First-principles data

DFT (r2SCAN) run on Ti₃Mo₃Sb₂ in R32, rhombohedral finished: average interband dielectric loss factor ε″ over the 800–2500 nm band = 46
DFT (r2SCAN) run on La₂Rh₂Al in Immm, orthorhombic finished: average interband dielectric loss factor ε″ over the 800–2500 nm band = 35
DFT (r2SCAN) run on Ca3Ga2Si2 in C2/m finished: average interband dielectric loss factor ε″ over the 800–2500 nm band = 13
DFT (r2SCAN) run on SrNiSn2 in Cmcm finished: average interband dielectric loss factor ε″ over the 800–2500 nm band = 22
r²SCAN+U run on SrMn₂O₆ in P3̄1m, trigonal finished: average interband dielectric loss factor ε″ over the 800–2500 nm band = 6.0
DFT (r2SCAN) run on CaLa₂Cu₂Zn₂Si₄ in Immm, orthorhombic finished: average interband dielectric loss factor ε″ over the 800–2500 nm band = 25
DFT (r2SCAN) run on Ti5Ir4Cu in P4/mmm finished: average interband dielectric loss factor ε″ over the 800–2500 nm band = 34
DFT (r2SCAN) run on SrCaLa₂In₄ in R3̄m, rhombohedral finished: average interband dielectric loss factor ε″ over the 800–2500 nm band = 21
DFT (r2SCAN) run on Pd₃Cu₄Au₂ in C2/m, monoclinic finished: average interband dielectric loss factor ε″ over the 800–2500 nm band = 32
DFT (r2SCAN) run on FeNi in I41/amd finished: average interband dielectric loss factor ε″ over the 800–2500 nm band = 26
DFT (r2SCAN) run on La3Ni2As2N3 in I4/mmm finished: average interband dielectric loss factor ε″ over the 800–2500 nm band = 6.7
DFT (r2SCAN) run on Cu₃Ag in Cmcm, orthorhombic finished: average interband dielectric loss factor ε″ over the 800–2500 nm band = 5.6